Q: What does r2SCAN shifted to the HSE06 gap give for Na2Al2Si3O10·2H2O (space group Fdd2)?
A: The lowest photon energy with direct absorption coefficient α_dir ≥ 1 μm⁻¹ is 7.55 eV, the calculated energy difference ΔE (absorption onset minus band gap) is 1.14 eV, the lowest photon energy with direct absorption coefficient α_dir ≥ 10 μm⁻¹ is 8.29 eV, the optical absorption coefficient for vertical transitions at a wavelength of 589 nm is 0.00 per μm and the limiting efficiency of a 0.5-micrometre-thick solar cell based on the direct absorption spectrum is 0.0 %.

Task: estimate the r2SCAN shifted to the HSE06 gap result for monoclinic Lu(IO3)3 (space group P2_1/c).
Answer: nb(589 nm) 2.00, refractive index at 589 nm at 14° to the c axis 2.03 and principal refractive index at 589 nm (39° from a) 2.10

Task: estimate the r2SCAN+rVV10 result for BaMgS2 (space group Pnma).
Answer: bulk modulus 47 GPa

Task: estimate the r2SCAN+rVV10 result for hexagonal NbSe2 (space group P-6m2) (remark: elastically unstable).
Answer: stiffness matrix element C11 139 GPa, stiffness matrix element C12 45.3 GPa, stiffness matrix element C13 4.0 GPa, stiffness matrix element C33 34.5 GPa and stiffness matrix element C44 -7.3 GPa

Q: What does r2SCAN+U give for Na2FeTcF8 (space group Cmmm)?
A: The net magnetization is 0.071 T.

Q: What does r2SCAN give for orthorhombic YAuAl2 (space group Cmcm)?
A: The modulus of rigidity (G) is 63.6 GPa, the modulus of elasticity is 159 GPa, the Poisson's coefficient ν is 0.25, the theoretical density is 7.31 g/cm³, the bulk modulus is 104 GPa and the universal elastic anisotropy index is 0.37.

Task: estimate the r2SCAN result for tetragonal MnAu6Ge (space group I4/mmm).
Answer: size of the spin moment per manganese atom with spin-orbit interaction included 4.24 μB and total spin moment M_spin with spin–orbit coupling (SOC) 4.18 μB per formula unit

Task: estimate the r2SCAN result for IrPdZnGa (space group F-43m).
Answer: plasma energy ħω_p 6.29 eV, √⟨v_F²⟩ 7.35 ×10⁵ m/s and resistivity–mean free path product (ρλ) 10.6 ×10⁻¹⁶ Ω m²